DFT results

With SOGGA11, we obtain for a P(Sb) center in Au7AgIn2Sb2 [I4/mmm] (1 in every 4 substituted) a ΔE_sub of 0.9 eV. Calculations on a Cl(O) center in Cs2TeO2F4 [C2/m] (1 in every 8 substituted) with DFT-PBEsol yield a ΔE_sub of 0.7 eV. With DFT (LDA), we obtain for an Ag(Cu) center in CuC4NH3I [P-1] (1 in every 4 substituted) (remark: doubtful: it includes the strain energy of another functional's geometry) a ΔE_sub of 0.2 eV. With r²SCAN+rVV10, we obtain for a S(Bi) center (8-fold site) in RuBi2O6 [C2/m] (1 in every 8 substituted) a ΔE_sub of 1.5 eV. Calculations on a Zn(Mg) center in MgMnSn [P4/nmm] (1 in every 8 substituted) with DFT (LDA) (remark: doubtful: it includes the strain energy of another functional's geometry) yield a ΔE_sub of 0.4 eV. Calculations on Si substituting for In (site 2 of 5) in In5GaSe6 [P3m1] (1 in 20) with DFT (LDA) (remark: doubtful: it includes the strain energy of another functional's geometry) yield a ΔE_sub of 1.5 eV. With optB88-vdW, we obtain for Te substituting for Br in CuAs7PS7Br [P21/c] (1 in 4) (remark: doubtful: it includes the strain energy of another functional's geometry) a ΔE_sub of 2.1 eV. Calculations on an Au(Si) center in Si2N2O [Cmc2_1] (1 in every 16 substituted) with BLYP (remark: doubtful: it includes the strain energy of another functional's geometry) yield a ΔE_sub of 9.9 eV.